LaMgAgGe2 (lanthanum magnesium silver germanide) [I-4m2]
functional: DFT (r2SCAN)
D(E_F): 0.57 per eV per atom

CaIrInGa [Cmc21]
functional: DFT (r2SCAN)
D(E_F): 0.50 per eV per atom

Y6InP2S3 [C2/m]
functional: DFT (r2SCAN)
D(E_F): 0.29 per eV per atom

K2Zn2BiAs [P-6m2]
functional: r²SCAN+rVV10
D(E_F): 0.042 per eV per atom

AuTa2S4 (gold tantalum sulfide) [Imm2]
functional: DFT (r2SCAN)
D(E_F): 0.46 per eV per atom

ScTi2In4 [I4/mmm]
functional: DFT (r2SCAN)
D(E_F): 0.56 per eV per atom

Ba2Ag4InGa3 intermetallic [P-4m2]
functional: DFT (r2SCAN)
D(E_F): 0.61 per eV per atom

YMgCuAg [F-43m]
functional: DFT (r2SCAN)
D(E_F): 0.67 per eV per atom

Ba24Sr5 intermetallic [Cm]
functional: DFT (r2SCAN)
D(E_F): 0.84 per eV per atom

GdAg2In intermetallic [Fm-3m]
functional: DFT (r2SCAN)
D(E_F): 0.33 per eV per atom

Au8InAl2 intermetallic [C2/m]
functional: DFT (r2SCAN)
D(E_F): 0.23 per eV per atom

Ta4Nb4Tc intermetallic [I4/mmm]
functional: DFT (r2SCAN)
D(E_F): 1.08 per eV per atom

Fe2Rh9Ir [P4/mmm]
functional: DFT (r2SCAN)
D(E_F): 0.97 per eV per atom

KEu2F8 (potassium europium fluoride) [C2/m]
functional: DFT (r2SCAN)
D(E_F): 0.82 per eV per atom

Hf4Co7Ge6 (hafnium cobalt germanide) [Im-3m]
functional: DFT (r2SCAN)
D(E_F): 0.37 per eV per atom

AuSc6S4 [Cmcm]
functional: DFT (r2SCAN)
D(E_F): 0.56 per eV per atom

HfTa2Al2 intermetallic [P4/mbm]
functional: DFT (r2SCAN)
D(E_F): 0.48 per eV per atom

gamma-ErH3
functional: DFT (r2SCAN)
D(E_F): 0.006 per eV per atom

HfTi3Bi3 intermetallic [R-3]
functional: DFT (r2SCAN)
D(E_F): 0.44 per eV per atom

SrNi6Cu6 intermetallic [Immm]
functional: DFT (r2SCAN)
D(E_F): 0.62 per eV per atom

CaNi2Si3 (calcium nickel silicide) [Cmcm]
functional: DFT (r2SCAN)
D(E_F): 0.22 per eV per atom

Ca3La2Ag9 intermetallic [C222]
functional: DFT (r2SCAN)
D(E_F): 0.54 per eV per atom

Y3Os8B6 (yttrium osmium boride) [Fmmm]
functional: DFT (r2SCAN)
D(E_F): 0.63 per eV per atom

Sc4IrGe8 (scandium iridium germanide) [Pmm2]
functional: DFT (r2SCAN)
D(E_F): 0.36 per eV per atom